* bare NiAl (110) substrate, surface Ni atom (bonded to 6 Al and 3 Ni, and to C and Ni of the adsorbate; level with the adsorbate-free surface's top heavy atom; one of 2 alike) beside intact adsorbed Ni(CO)4, coverage 1.08 per nm²: RPBE ΔSCF on r2SCAN+rVV10 geometries (remark: its lab check passed, but had no case like this; partly dissociated, with a bond stretched by over 18%; at best metastable, as a reacted form is lower) core-level Ni 2p3/2 binding energy (from the Fermi level, calibrated to one measured line) 853.65 eV, core-level Ni 2p3/2 binding-energy shift (relative to the substrate's own line) 0.78 eV
* bare Pnma-NiSi(010) (shortest cell edge along b), surface Ni atom (bonded to H and 4 Si, and to Al of the adsorbate; 0.2 Å above the adsorbate-free surface's top heavy atom) beside reacted AlMe3 (split into C2H6Al (on Ni and Si) and CH3 (on Si)), coverage 0.89 per nm²: RPBE ΔSCF on r2SCAN+rVV10 geometries (remark: its lab check passed, but had no case like this; the thin slab distorts; the surface is metastable, as it has a lower form; its calibration, in a metal, may not carry over; other products may be lower) core-level Ni 2p3/2 binding energy (from the Fermi level, calibrated to one measured line) 853.29 eV